According to HSE06 hybrid DFT, SrGeTeO$_6$ (P312) has a computed band gap of 5.13 eV.
At the r2SCAN meta-GGA level, Pt$_5$Nb$_4$Mg (P4/mmm) shows a nearest neighbours (Mg–Pt) of 2.76 Å, a nearest neighbours (Nb–Pt) of 2.81 Å, a nearest neighbours (Nb–Nb) of 2.83 Å and a nearest neighbours (Pt–Pt) of 2.83 Å.
According to r²SCAN+rVV10, the 121Sb Mössbauer parameters of SnSb$_2$O$_3$Br$_2$ (P2$_1$/m) has an isomer shift against InSb (Sb) of -4.35 mm/s, a quadrupole coupling (Sb) of 17.21 mm/s, a field gradient Vzz (Sb) of -39.3 ×10²¹ V/m² and a field gradient's asymmetry (Sb) of 0.33.
According to r²SCAN shifted to the HSE06 gap, KHfO$_5$As (C2/c) has a refractive index at long wavelengths of 1.78, an electronic permittivity of 3.16, a refractive index at 589 nm of 1.80, a birefringence at long wavelengths of 0.117, a birefringence at 589 nm of 0.127 and a Abbe number of 47.
At the r2SCAN meta-GGA level, BaPdZn3 (Cmcm) shows a mean Bader basin volume (Ba) of 26.4 Å³, a mean Bader basin volume (Pd) of 21.0 Å³ and a mean Bader basin volume (Zn) of 19.3 Å³.
According to r2SCAN meta-GGA, Al$_5$Ir$_4$Mn (P4/mmm) has a formation energy of -0.89 eV/atom.
According to r2SCAN meta-GGA, Ga$_3$Au$_7$ (P6$_3$mc) has a states at Fermi level with spin-orbit coupling of 0.29 per eV per atom.
According to r²SCAN+U, W$_2$Ni$_2$CaSr$_3$O$_{12}$ (P1) has an elastic constant (C24) of 1.5 GPa, an elastic constant (C25) of -0.4 GPa, an elastic constant (C26) of 6.0 GPa, an elastic constant (C34) of -1.7 GPa, an elastic constant (C35) of 1.0 GPa and an elastic constant (C36) of 5.5 GPa.
At the r2SCAN meta-GGA level, PtV$_{12}$Si$_3$ (Pmmm) shows a colour CIELAB (L*) of 83, a colour CIELAB (a*) of 0.00, a colour CIELAB (b*) of 3 and a colour CIELAB (C*) of 3.
At the r2SCAN meta-GGA level, Sr2GaGeN (P21/m) shows a mean Bader basin volume (Sr) of 19.8 Å³, a mean Bader basin volume (Ga) of 19.5 Å³, a mean Bader basin volume (Ge) of 37.9 Å³ and a mean Bader basin volume (N) of 19.7 Å³.
According to r2SCAN meta-GGA, InRhY (P-62m) has a states at the Fermi level per eV per atom of its element (Y 4d) of 0.62, a states at the Fermi level per eV per atom of its element (Rh 4d) of 0.42, a states at the Fermi level per eV per atom of its element (In 5s) of 0.037 and a states at the Fermi level per eV per atom of its element (In 5p) of 0.55.
According to r²SCAN+U, CrPtSbO$_6$ (P4$_2$nm) has a largest spin moment within a sphere of 2.41 μB and a best other order less best altermagnet of -2.6 meV per magnetic atom.
According to r²SCAN+rVV10, Bi$_4$YS$_7$ (Cm) has a states at the Fermi level of 0.23 per eV per atom.
According to r²SCAN+U shifted to the HSE06 gap, Sr2GdMoO6 (P21/c) has a refractive index at long wavelengths of 2.17, an electronic permittivity of 4.70, a refractive index at 589 nm of 2.25, a birefringence at long wavelengths of 0.056, a birefringence at 589 nm of 0.104 and an onset of direct absorption at 1 per μm of 2.05 eV.
According to r2SCAN meta-GGA, Fr2Sn(NH2)6 (P-3) has a mean Bader charge (Fr) of 0.87 e, a mean Bader charge (Sn) of 2.29 e, a mean Bader charge (N) of -1.29 e and a mean Bader charge (H) of 0.31 e.
At the r2SCAN meta-GGA level, HfSbS (C2/m) shows an electrons per atom (filled shells, Hf 5d) of 2.9, an electrons per atom (filled shells, Sb 5s) of 1.7, a band centre from the Fermi level (filled shells, Sb 5s) of -9.44 eV, an electrons per atom (filled shells, Sb 5p) of 3.4, a band centre from the Fermi level (filled shells, Sb 5p) of -3.01 eV and an electrons per atom (filled shells, S 3p) of 4.5.